Simulation summary

Within Stillinger-Weber (force field), a two-dimensional crystal of MoW2S3Te3 (remark: doubtful: the cell and its end members may not have kept one structure) is found to have an energy of mixing from WSTe and MoSTe as such sheets of -0.008 meV/atom.